Within r2SCAN meta-GGA, ruthenium tetraboride [Pmmn, no. 59] is found to have a principal component of the electric field gradient at the ruthenium site of -6.05 ×10²¹ V/m², a η of the EFG at Ru of 0.67, a magnitude of the Ru quadrupole coupling constant of 67.3 MHz and a Ru NQR frequency ν_NQR (highest line) of 18.8 MHz.